Calculations on Ta3Mo4Cr (#123) with DFT (r2SCAN) yield a σ_abs/V for a small spherical nanoparticle in water at λ = 400–700 nm of 12 μm²/μm³ and a σ_abs/V for a small spherical nanoparticle in water at λ = 700–1350 nm of 3.9 μm²/μm³.
With DFT (r2SCAN), we obtain for Bi2Cu2HfO4S2 (#139) an energy above hull (E_hull) of 50 meV atom⁻¹, a cohesive energy of 4.81 eV atom⁻¹, a density ρ of 8.89 g/cm^3 and a spin-orbit-corrected formation energy per atom of -1.459 eV atom⁻¹.
Calculations on NaYGe2O6 (#15) with DFT (r2SCAN) yield an energy above hull (E_hull) of 12 meV atom⁻¹, a cohesive energy of 5.43 eV atom⁻¹ and a density ρ of 4.31 g/cm^3.
With DFT (r2SCAN), we obtain for Na6O(PO4)Br (#216) a mean Bader atomic volume of sodium of 9.5 Å^3, a mean Bader atomic volume of phosphorus of 2.9 Å^3, a mean Bader atomic volume of oxygen of 19.7 Å^3 and a mean Bader atomic volume of bromine of 46.4 Å^3.
Calculations on YNiCu2Ga (Imm2) with DFT (r2SCAN) yield a real part ε_1 of the complex permittivity for 633 nm light of -9.8 and an imaginary permittivity ε″ at 633 nm of 15.
Calculations on LiTlThS3 (#63) with r²SCAN with spin–orbit coupling yield a hole-band spin splitting of 0.00 meV, a spin-splitting coefficient α_VB of 0.00 eV Å, a spin splitting Δ_CB of 0.00 meV and a CB spin-splitting coefficient α of 0.00 eV Å.
With DFT (r2SCAN), we obtain for Ca3Pd7Si4 (#12) a spectral extent of optical hyperbolicity of 0.00 eV and an average interband contribution to Im(ε) in the 800–2500 nm range of 42.
Calculations on Co8IrS8 (#225) with DFT (r2SCAN) yield a Co–S nearest-neighbor distance of 2.11 Å and an Ir–S nearest-neighbor distance of 2.38 Å.